First-principles data

1. non-crystalline In-Zn oxide of metal composition In:Zn = 1:3, O atom (bonded to 1 In and 3 Zn; 3.99 Å from the defect) at an O vacancy holding one H (charge -1; as H on metal; the missing O was bonded to 3 In and 1 Zn; nearest metals In at 1.7 Å, Zn at 2.0 Å, Zn at 2.2 Å, Zn at 2.7 Å and Zn at 3.0 Å): r²SCAN (remark: such values missed their lab check; a learned potential made the glass; it may ionize in a larger cell; metals trap two of the electrons, and in HSE06 such forms are almost never as stable as charge +1; the sign means little, as η is near 1) quadrupole coupling C_Q of ¹⁷O -1.26 MHz, field-gradient asymmetry η 0.98
2. amorphous mixed oxide of indium, gallium and zinc in the atomic proportions 1:1:4, hydroxyl's O at an O vacancy holding two H (charge +2): r2SCAN ΔSCF (remark: a learned potential made the glass) scatter (1σ) of the core-level O 1s binding-energy shift (over 4 sites) 0.41 eV
3. an isolated pair of neutral Ge and Au atoms, lowest electronic state found, relative to the separate atoms: scalar-relativistic PBE0 (remark: not checked against measurements) interaction energy (0.8 Å apart) 527.2 eV, interaction energy (0.9 Å apart) 325.6 eV, interaction energy (1 Å apart) 204.5 eV, interaction energy (1.1 Å apart) 127.8 eV, interaction energy (1.2 Å apart) 79.63 eV, interaction energy (1.3 Å apart) 49.13 eV
4. charge-compensated Ca-doped tetragonal Hf0.5Zr0.5O2 (P42/nmc) with Ca on 6.25% of cation sites and vacancies on 3.12% of O sites, Hf15Zr15Ca2O62 SQS supercell, one configuration, matched to the polar phase's (001) plane at +2% biaxial strain, own lowest-energy orientation: r2SCAN+rVV10 (remark: the tetragonal cell is distorted, and is tetragonal only on average) density 7.637 g/cm³, effective polar phonon frequency 236 cm-1
5. gaseous TiCpF, name: (cyclopentadienyl)fluorotitanium: ωB97M-V//ωB97X-D3(BJ) (remark: the singlet is spin-contaminated, so the true gap is probably about twice this) electronic energy of the singlet relative to the triplet 0.25 eV
6. aqueous conversion of [Sb(C3H2O4)(OH)2(H2O)]⁻ (seesaw, singlet, ligand bound by 1 carboxyl O) to [Sb(C3H2O4)(OH)2]⁻ (seesaw, singlet, ligand bound by 2 carboxyl O), balanced by liquid water; ligand, in any protonation state: malonate: r2SCAN-D4/SMD//B3LYP-D4 with no outer waters (remark: not checked against measurements) standard Gibbs energy change at 25 °C -8.7 kJ/mol
7. the reactant complex of the gas-phase protolysis MoH2Cp2 + HI → MoH2CpI + CpH, singlet: ωB97X-D3(BJ) Mo-C distance (bond that the reaction breaks) 2.23 Å, Mo-C Mayer bond order (bond that the reaction breaks) 2.45, H-I distance (bond that the reaction breaks) 1.66 Å, H-I Mayer bond order (bond that the reaction breaks) 0.85, Mo-I distance (bond that the reaction forms) 4.22 Å, Mo-I Mayer bond order (bond that the reaction forms) 0.05
8. an isolated pair of neutral He and Na atoms, lowest electronic state found, relative to the separate atoms: scalar-relativistic LDA (remark: not checked against measurements) interaction energy (0.6 Å apart) 54.38 eV, interaction energy (0.7 Å apart) 36.37 eV, interaction energy (0.8 Å apart) 23.80 eV, interaction energy (0.9 Å apart) 15.37 eV, interaction energy (1 Å apart) 9.874 eV, interaction energy (1.1 Å apart) 6.337 eV
9. gas-phase dissociative ionization e⁻ + B(NMe2)2 → B(NMe2) + NMe2⁺ + 2 e⁻: CCSD(T)//ωB97X-D3(BJ) (remark: not checked against measurements; a ground state's spin is unsure; the ion is taken intact, though it has a lower isomer) thermochemical threshold energy at 0 K 12.16 eV
10. gaseous Mo(allyl)2, name: bis(allyl)molybdenum: ωB97X-D3(BJ) (remark: a ground state's spin is unsure) shortest Mo-C distance (center to ligand) 2.179 Å, longest Mo-C distance (center to ligand) 2.224 Å, allyl-Mo-allyl angle 149 degrees
11. a-HfO2 (6.7 OH/nm²), reaction [C5H9O2]* + Hf(NMe2)4 → NMe2* + [C5H9O2]Hf(NMe2)3* (Hf(NMe2)4 = tetrakis(dimethylamido)hafnium) at a full inhibitor layer of pivalic acid (bound by tBuCOOH + OH* → C5H9O2* + H2O; 3.3 per nm²), slab cell with a surface area of 1.19 nm²: optB88-vdW//r2SCAN+rVV10 (remark: not checked against measurements; a higher saddle may lie on the way; an unconfirmed saddle; one patch of a glass that a learned potential made) transition-state energy (relative to the separated reactants) 1.07 eV, activation barrier (from the adsorbed state) 1.94 eV
12. one Hf atom on free-standing monolayer 1H-WS2 with two neighbouring S vacancies in the upper face, where it lands from below: r2SCAN+rVV10 Bader charge of Hf 1.34 e, Hirshfeld moment of Hf 1.30 μB, net spin moment 2 μB, shortest Hf-S distance 2.36 Å, shortest Hf-W distance 3.29 Å
13. Cu_Hf in free-standing monolayer 1T-HfS2: r2SCAN+rVV10 (remark: a further charge may be stable) most stable charge with Fermi level in mid gap -1 e
14. polar orthorhombic (Pca21) Hf0.5Zr0.5O2 with Al on 6.25% of the cation sites and Ta on 6.25% of the cation sites, stress-free, one Hf14Zr14Al2Ta2O64 SQS, homogeneous ferroelectric reversal, oxygen shifting across the cation planes via the Pbcm phase: GGA-PBEsol (remark: the same calculation in r2SCAN+rVV10 missed its lab check; real films switch at far lower fields) intrinsic coercive field from the path's steepest slope (forward) 15.0 MV/cm, intrinsic coercive field from the path's steepest slope (backward) 15.3 MV/cm
15. C-type Y2O3, Ge-on-Y substitution (Ge_Y), 8a site, CN = 6 (O), d_avg = 2.28 Å: DD-RSH-CAM (remark: this method missed its lab check) highest stable charge 1 e, lowest stable charge -1 e
16. antipolar orthorhombic (Pbca) ZrO2 with Ge on 6.25% of the cation sites, clamped to the polar phase's (001) plane at +2% biaxial strain, in its own lowest orientation, one quasi-random Zr30Ge2O64 cell: r²SCAN (remark: not checked against measurements) shortest edge of the pseudocubic cell 4.946 Å, middle edge of the pseudocubic cell 5.154 Å, longest edge of the pseudocubic cell 5.425 Å
17. w-Al0.75Sc0.25N:La with La at 16.7% of cation sites, (0001) layer biaxially strained by 0%, one Al28Sc12La8N48 quasirandom cell, no configurational averaging: GGA-PBEsol (remark: not checked against measurements) lattice constant a 3.367 Å, lattice constant c 5.181 Å
18. LaCl3(10-10), reaction La* + 3 Cl* + 2 Hacac(g) → La vacancy + LaCl(acac)2(g) + 2 HCl(g) at a top La atom (originally bonded to 8 Cl), 1.96 nm² cell: HSE06-D3(BJ)//r2SCAN+rVV10 (remark: r2SCAN+rVV10 missed its lab check on which materials etch) overall reaction energy per atom removed 4.27 eV
19. 5-atom Ag cluster on Si(100)-(2×1):H with one H on each dimer atom, most stable cluster geometry obtained, surface reaction not included: r2SCAN+rVV10 (remark: this method missed its lab check; rests on an intact structure that is metastable against reacting with the surface) energy to detach one atom as an isolated adatom 0.91 eV
20. the reaction Ru(chd)* → Ru* + chd* on Ru(10-11), chd: 1,3-cyclohexadiene: r2SCAN+rVV10//rev-vdW-DF2 (remark: this method puts whole depositions too far uphill) reaction energy (each species adsorbed separately) -0.22 eV
21. 4H-SiC, C-site vacancy (V_C), 4H polytype, charge -1, spin 1/2, on the quasi-cubic site of C, about Cs symmetry, nucleus: C with 4 Si at 1.87 to 1.93 Å, 1.93 Å from the atom with the most spin, mean of 2 alike: HSE06 principal ¹³C hyperfine value (smallest in size) 35.5 MHz, principal ¹³C hyperfine value (middle in size) 35.8 MHz, principal ¹³C hyperfine value (largest in size) 50.6 MHz, core-polarization part of the isotropic ¹³C hyperfine coupling -4.40 MHz
22. amorphous mixed oxide of indium, gallium and zinc in the atomic proportions 4:2:3, O atom (of a hydroxyl; neighbours Zn at 2.00 Å (which has 4 O), In at 2.13 Å (6 O), In at 2.22 Å (6 O); H at 1.026 Å; 1.03 Å from the defect) at interstitial H (charge +1; as a hydroxyl; nearest metals Zn at 2.2 Å, Zn at 2.6 Å, In at 2.6 Å, In at 2.7 Å and In at 2.8 Å): HSE06 ΔSCF on r2SCAN geometries (remark: a learned potential made the glass; without the cell's charged background, about 0.2 eV higher per unit of positive charge) core-level O 1s binding-energy shift (relative to its element's mean in the defect-free film) 1.31 eV
23. NiSi (Pnma), Zn-on-Ni substitution (Zn_Ni): r²SCAN (remark: not checked against measurements) formation energy relative to that of Zn's most stable site (extreme Ni-rich limit, where a native defect costs no energy) 3.11 eV, formation energy relative to that of Zn's most stable site (extreme Si-rich limit, where a native defect costs no energy) 0.00 eV, formation energy relative to that of Zn's most stable site (chemical potentials midway between their two extremes) 1.00 eV
24. amorphous InGaZnO4, Ga atom (bonded to 3 O and 1 H; to 4 O without the defect; 1.75 Å from the defect) at an O vacancy holding two H (charge +2; as one H on metal and a hydroxyl; the missing O was bonded to 2 Ga and 1 Zn; nearest metals Ga at 1.8 Å, Ga at 1.9 Å, Zn at 2.5 Å, Zn at 3.9 Å and Ga at 3.9 Å): HSE06 on r2SCAN geometries (remark: such values missed their lab check; a learned potential made the glass) quadrupole coupling C_Q of ⁷¹Ga 28.4 MHz